Calculated properties

Compound, Case, Theory, Remark, Result
O-vacancy defect near the interface of an amorphous HfO₂ film on amorphous InGaZn₄O₇, 0.9 Å from interface 2 on the amorphous InGaZn₄O₇ side, HISS, one site in one model; a nearby site is lower; a lower state of another sort isn't counted; a lower structure may be missing; the same calculation in HSE06 missed its lab check, Fermi level above the amorphous InGaZn₄O₇ VBM at which charge states +2 and +1 have equal formation energy 2.06 eV
V_O + S near the interface of a-Al₂O₃ on a-InGaZn₄O₇, 0.2 Å from interface 1 on the amorphous Al₂O₃ side, DFT (r2SCAN), one site in one model; one charge is only metastable; the glass itself may hold the carrier; the same calculation in HSE06 missed its lab check, Fermi level above the amorphous InGaZn₄O₇ VBM at which charge states +1 and 0 have equal formation energy 0.05 eV